First-principles data

| Compound | Symmetry | System | Functional | Remark | Result |
|---|---|---|---|---|---|
| Bi1 K2 Na1 O4 | P2/c, no. 13 | - | hybrid DFT (HSE06) | - | theoretical energy band gap 2.7 eV |
| Ba5 Bi1 Ge5 K1 O21 Zn3 | P21, no. 4 | - | hybrid DFT (HSE06) | - | theoretical energy band gap 2.8 eV |
| Co1 O5 Si2 | C2/m, no. 12 | - | r²SCAN+U+rVV10 | the magnetic order is undecided | largest atom-resolved magnetic moment 2.51 μB; saturation magnetisation μ_0M_s 0.00 T; E(lowest non-FM order) − E(FM) 0.0 meV per magnetic atom |
| Ca1 Cs2 I6 Sn1 | P21/c, no. 14 | (20-1) surface plane | r²SCAN+rVV10 | - | γ_surf 0.3 J m-2 |
| Na4In3GaGe4Se16 | P-4 | - | hybrid DFT (HSE06) | - | theoretical band gap including spin-orbit coupling 2.70 eV |
| NiPt2 | R-3m | - | DFT (r2SCAN) | - | elastic shear modulus 81 GPa; E 217 GPa |
| ZrPo2 | P-3m1 | - | r²SCAN+D4 | - | bulk modulus K 24 GPa |
| ordered CdSe0.75S0.25 | I-42m, no. 121 | point defect Br(Se) | the study of a defect (r²SCAN, against HSE06's band edges) | - | defect formation energy at mid-gap under the most favorable growth conditions -0.41 eV |
| Ac3AgSiSe7 | P63 | - | r²SCAN+rVV10 | - | elastic shear modulus 28 GPa; E 73 GPa |
| rutile germanium dioxide | P42/mnm, no. 136 | - | G0W0 from r²SCAN (with r²SCAN's spin-orbit coupling added) | - | smallest direct bandgap in single-shot GW (G₀W₀) with spin–orbit effects 4.49 eV; theoretical offset of the smallest direct gap above the band gap in G0W0 with SOC 0.00 eV |
| C2 Mo1 Ta1 | P63/mmc, no. 194 | - | DFT (r2SCAN) | - | formation energy from the elements -0.3 eV per atom |
| ordered Ni2Sn0.5Ge0.5 | Pmn21, no. 31 | (120) surface plane, spin polarisation off | DFT (r2SCAN) | - | γ_surf 1.3 J m-2 |